First-principles data

Within r2SCAN meta-GGA, a Cs$_\text{Rb}$ center (site 1 of 2) in rhombohedral rubidium chloride (space group R3m) (1 out of 14) is found to have a substitution energy of 0.02 eV. Within r²SCAN+SOC, Ge substituting for Ga in Y4Cu2ZnGa (space group R-3m) (1 in 4) (remark: doubtful: it includes the strain energy of another functional's geometry) is found to have a substitution energy of -0.52 eV. A Zn$_\text{Ga}$ center in tetragonal Y$_{2}$GaSi$_{2}$ (space group P4/mbm) (1 out of 6) was studied in r2SCAN meta-GGA, where its substitution energy equals 0.03 eV. A S$_\text{P}$ center in tetragonal SrFe$_{2}$P$_{4}$ (space group I4/mmm) (1 out of 16) was studied in r²SCAN+rVV10, where its substitution energy equals 0.12 eV. Y substituting for Ti in L12 TiPt3 (space group Pm-3m) (1 in 8) was studied in DFT (PBEsol) (remark: doubtful), where its substitution energy equals -0.64 eV. Within HSE06 hybrid DFT, a Pb$_\text{Sc}$ center (site 2 of 3) in tetragonal YSc$_{5}$N$_{6}$ (space group P4/mmm) (1 out of 20) (remark: doubtful: it includes the strain energy of another functional's geometry) is found to have a substitution energy of 7.70 eV. Within r²SCAN+rVV10, a Fe$_\text{Cu}$ center in chalcopyrite-type CuPN$_{2}$ (1 out of 8) (remark: doubtful: it includes the strain energy of another functional's geometry) is found to have a substitution energy of 0.81 eV. Within DFT (PBEsol), a Se$_\text{O}$ center in eta-Ti$_{3}$Cu$_{3}$O (1 out of 4) is found to have a substitution energy of 5.14 eV. Within DFT-LDA, a Se$_\text{Sb}$ center (site 4 of 4) in rhombohedral InGa$_{5}$Sb$_{6}$ (space group R3) (1 out of 24) (remark: doubtful: it includes the strain energy of another functional's geometry) is found to have a substitution energy of 0.09 eV. Within SevenNet-l3i5 (machine-learned potential), substitutional aluminum in Bi-I (1 in 32) is found to have a substitution energy of 0.68 eV. Within DFT (PBEsol), an As$_\text{Se}$ center (site 2 of 3) in a sheet of PtSSe (1 out of 9) is found to have a substitution energy of 1.11 eV. Ga substituting for Cd (site 5 of 6) in Cd2SSe (space group Pmm2) (1 in 16) was studied in r²SCAN+SOC (remark: doubtful: it includes the strain energy of another functional's geometry), where its substitution energy equals 1.05 eV. Within r2SCAN meta-GGA, a Bi$_\text{Te}$ center (next to 1 Cd, 1 Pb and 4 Sn) in tetragonal Pb$_{2}$CdSnTe$_{4}$ (space group P4mm) (1 out of 16) is found to have a substitution energy of 1.11 eV. An As$_\text{Si}$ center in hexagonal pentavanadium trisilicide (1 out of 12) was studied in DFT-LDA (remark: doubtful: it includes the strain energy of another functional's geometry), where its substitution energy equals 0.02 eV. Within HSE06 hybrid DFT, a Hf$_\text{Zr}$ center in rhombohedral Ca$_{4}$Zr$_{3}$TaN$_{8}$ (space group R$\bar{3}$m) (1 out of 6) is found to have a substitution energy of -0.11 eV. Within HSE06 hybrid DFT, a Ti$_\text{Ta}$ center in rhombohedral TaWMoP$_{3}$ (space group R3) (1 out of 4) is found to have a substitution energy of -0.67 eV. Within r²SCAN+D3(BJ), a Li$_\text{Ge}$ center in argutite (germanium dioxide) (1 out of 8) is found to have a substitution energy of 6.35 eV. Within DFT (PBEsol), a Se$_\text{N}$ center (6-fold site) in orthorhombic CaTiN$_{2}$ (space group Pmmn) (1 out of 16) is found to have a substitution energy of 0.49 eV. A Ge$_\text{Ni}$ center in O1-nickel dioxide (space group P$\bar{3}$m1) (1 out of 9) was studied in r²SCAN+D3(BJ), where its substitution energy equals -2.49 eV. Within HSE06 hybrid DFT, Co substituting for In (site 1 of 2) in In3Te4 (space group R-3m) (1 in 12) (remark: doubtful: it includes the strain energy of another functional's geometry) is found to have a substitution energy of 1.37 eV. Within vdW-DF-cx, a P$_\text{O}$ center (site 2 of 3) in orthorhombic Sr$_{3}$Hf$_{2}$O$_{7}$ (space group Ccce) (1 out of 14) (remark: doubtful: it includes the strain energy of another functional's geometry) is found to have a substitution energy of 6.53 eV. Within MACE-MPA-0 (machine-learned potential), a Ni$_\text{Pt}$ center in tetragonal La$_{2}$Pt$_{2}$Pd$_{4}$B (space group I4/mmm) (1 out of 8) is found to have a substitution energy of 1.04 eV. A Ce$_\text{La}$ center (19-fold site) in monoclinic La$_{2}$Ti$_{2}$SiO$_{9}$ (space group C2/m) (1 out of 4) was studied in SevenNet-0+D3(BJ) (machine-learned potential), where its substitution energy equals 0.50 eV. Within BEEF-vdW, Ni substituting for Cu in SrAu2Cu (space group R-3m) (1 in 8) (remark: doubtful: it includes the strain energy of another functional's geometry) is found to have a substitution energy of 0.40 eV.